Crystal, Symmetry, Functional, Remark, Volume [Å³/atom]
ZrTiVTe6, "Cm, monoclinic", r²SCAN+D3(BJ), not the ground state, 28.7